Computed values

Task: estimate the HSE result for Ti5Si [R32].
Answer: near-Fermi-level density of states (DOS, window half-width ≈ 0.2 eV) 0.468 states/eV per atom

Task: estimate the r²SCAN+SOC result for the (110) surface of Au3 Pt1 [Pmmm, #47] (9.3 Å film).
Answer: near-Fermi-level density of states (DOS, window half-width ≈ 0.2 eV) 0.412 states/eV per atom

Task: estimate the GGA-PBEsol result for the (100) surface of Bi4 Sb1 Y5 [Immm, #71] (8.8 Å film).
Answer: near-Fermi-level density of states (DOS, window half-width ≈ 0.2 eV) 0.280 states/eV per atom

Q: What does r²SCAN+SOC give for the (001) surface of Hf1 In6 Ti5 [Immm, #71] (6.3 Å film)?
A: The near-Fermi-level density of states (DOS, window half-width ≈ 0.2 eV) is 1.278 states/eV per atom.

Task: estimate the r²SCAN result for a (001) slab of iron monoarsenide (FeAs) (about 9 Å thick, with Sb for the outermost As).
Answer: near-Fermi-level density of states (DOS, window half-width ≈ 0.2 eV) 0.679 states/eV per atom, spin polarization near the Fermi level -31.44 % and largest atomic spin magnetic moment 2.538 μB

Q: What does r²SCAN give for Fe1 Ti4 Zn1 [P4/mmm, #123]?
A: The near-Fermi-level density of states (DOS, window half-width ≈ 0.2 eV) is 0.608 states/eV per atom.

Task: estimate the DFT-LDA result for the (010) surface of Co1 Hf1 Si1 [Pnma, #62] (9.5 Å film).
Answer: near-Fermi-level density of states (DOS, window half-width ≈ 0.2 eV) 0.821 states/eV per atom

Task: estimate the GGA-PBEsol result for the (10-10) surface of Nb6FeAs2 [P-62m] (18.3 Å film).
Answer: near-Fermi-level density of states (DOS, window half-width ≈ 0.2 eV) 0.796 states/eV per atom

Q: What does EV93 give for Ag4 Cu5 [P-1, #2]?
A: The near-Fermi-level density of states (DOS, window half-width ≈ 0.2 eV) is 0.281 states/eV per atom.

Task: estimate the HISS result for the (010) surface of Ti2TaAl3 [Cmmm] (11.9 Å film).
Answer: near-Fermi-level density of states (DOS, window half-width ≈ 0.2 eV) 0.457 states/eV per atom

Q: What does HSEsol give for the (11-20) surface of Ag1 Au4 Ga2 La1 [R-3m, #166] (11.1 Å film) (remark: doubtful)?
A: The near-Fermi-level density of states (DOS, window half-width ≈ 0.2 eV) is 0.361 states/eV per atom.

Task: estimate the MS-PBEl result for the (101) surface of Ni3 W1 Zn2 [P4/mmm, #123] (12.9 Å film).
Answer: near-Fermi-level density of states (DOS, window half-width ≈ 0.2 eV) 0.576 states/eV per atom

Q: What does GGA-PBEsol give for the (110) surface of ordered Hf₀.₅Zr₁.₅Pd [P4mm, #99] (9.3 Å film)?
A: The near-Fermi-level density of states (DOS, window half-width ≈ 0.2 eV) is 1.112 states/eV per atom.

Task: estimate the HSE result for Bi2 Ca1 Zn2 [P-3m1, #164].
Answer: near-Fermi-level density of states (DOS, window half-width ≈ 0.2 eV) 0.032 states/eV per atom

Q: What does r²SCAN give for the (100) surface of Al2 La1 Sc2 [P4/mbm, #127] (17.0 Å film)?
A: The near-Fermi-level density of states (DOS, window half-width ≈ 0.2 eV) is 0.913 states/eV per atom.

Q: What does r²SCAN give for a (311) slab of ytterbium trialuminide (YbAl₃) (about 8 Å thick, with Pb for the outermost Al)?
A: The near-Fermi-level density of states (DOS, window half-width ≈ 0.2 eV) is 1.015 states/eV per atom.

Q: What does HSE12 give for a (110) slab of Ru1 V4 W1 (about 8 Å thick)?
A: The near-Fermi-level density of states (DOS, window half-width ≈ 0.2 eV) is 0.536 states/eV per atom.

Task: estimate the r²SCAN result for the (100) surface of ordered Hf₀.₅Zr₀.₅TiAs [I4mm, #107] (5.6 Å film).
Answer: near-Fermi-level density of states (DOS, window half-width ≈ 0.2 eV) 1.257 states/eV per atom

Q: What does GGA-PBEsol give for the (311) surface of PtIn2 [Fm-3m] (9.6 Å film)?
A: The near-Fermi-level density of states (DOS, window half-width ≈ 0.2 eV) is 0.543 states/eV per atom.

Task: estimate the r²SCAN result for the (110) surface of Mg4In3Ga [P4/mmm] (6.8 Å film).
Answer: near-Fermi-level density of states (DOS, window half-width ≈ 0.2 eV) 0.503 states/eV per atom

Task: estimate the DFT-LDA result for the (110) surface of IrNiCu2 [P4mm] (9.2 Å film).
Answer: near-Fermi-level density of states (DOS, window half-width ≈ 0.2 eV) 1.285 states/eV per atom

Q: What does DFT-LDA give for the (010) surface of Cr2 V1 [Cmcm, #63] (18.2 Å film)?
A: The near-Fermi-level density of states (DOS, window half-width ≈ 0.2 eV) is 0.704 states/eV per atom.

Task: estimate the GGA-PBEsol result for the (111) surface of tricopper silicide (Cu₃Si) [Pm-3m, #221] (6.2 Å film).
Answer: near-Fermi-level density of states (DOS, window half-width ≈ 0.2 eV) 0.386 states/eV per atom

Task: estimate the HISS result for the (110) surface of Nb2MoCo [Fm-3m] (6.6 Å film).
Answer: near-Fermi-level density of states (DOS, window half-width ≈ 0.2 eV) 0.435 states/eV per atom, spin polarization near the Fermi level 0.07 % and largest atomic spin magnetic moment 1.957 μB

Task: estimate the HSE result for the (100) surface of As1 S1 Zr1 [Immm, #71] (8.9 Å film).
Answer: near-Fermi-level density of states (DOS, window half-width ≈ 0.2 eV) 0.100 states/eV per atom

Task: estimate the r²SCAN result for the (100) surface of Ga1 La1 Rh1 [P4/nmm, #129] (8.6 Å film).
Answer: near-Fermi-level density of states (DOS, window half-width ≈ 0.2 eV) 0.657 states/eV per atom

Task: estimate the GGA-PBEsol result for CaLa2Ni2 [Cmmm].
Answer: near-Fermi-level density of states (DOS, window half-width ≈ 0.2 eV) 0.897 states/eV per atom

Q: What does HSE give for the (001) surface of Sr2Ga3 [Cmcm] (10.8 Å film)?
A: The near-Fermi-level density of states (DOS, window half-width ≈ 0.2 eV) is 0.414 states/eV per atom.

Q: What does rMS-RPBEl give for the (11-20) surface of C4 Nb1 Si1 Ti2 [P3m1, #156] (8.1 Å film)?
A: The near-Fermi-level density of states (DOS, window half-width ≈ 0.2 eV) is 0.318 states/eV per atom.

Task: estimate the r²SCAN result for a (010) slab of Nb3 Pd1 (about 9 Å thick ({110} on the underlying cubic axes), with Cr for the outermost Nb) (remark: doubtful: the run may have ended in a false, metastable or unconverged electronic or spin state).
Answer: near-Fermi-level density of states (DOS, window half-width ≈ 0.2 eV) 0.879 states/eV per atom, spin polarization near the Fermi level 29.54 % and largest atomic spin magnetic moment 3.828 μB

Task: estimate the GGA-PBEsol result for Ca1 Cu2 Mg1 P2 [P-3m1, #164].
Answer: near-Fermi-level density of states (DOS, window half-width ≈ 0.2 eV) 0.087 states/eV per atom, G_VRH 47.06 GPa, Young's modulus (Voigt–Reuss–Hill average) 119.2 GPa, elastic constant C11 211.7 GPa, elastic constant C12 71.31 GPa and elastic constant C13 43.51 GPa

Task: estimate the r²SCAN result for the (110) surface of Ag3 Pd1 Sc4 [P4/mmm, #123] (9.4 Å film) (remark: doubtful: the k-mesh, or the interpolation on it, may be too coarse).
Answer: near-Fermi-level density of states (DOS, window half-width ≈ 0.2 eV) 0.837 states/eV per atom